Computed values

* monoclinic Ni2YLa [Pm, No. 6]: LAK (remark: doubtful: it includes the strain energy of another functional's geometry) formation energy referenced to the Cmcm phases of LaNi and YNi 16.05 meV atom⁻¹